Calculated properties

Nb2VPd12 in I4/m by SevenNet-0 (machine-learned potential) => E_form -0.35 eV per atom
CoMg2Ca in Cmcm by SevenNet-l3i5 (machine-learned potential) => average volume per atom 21.9 Å3/atom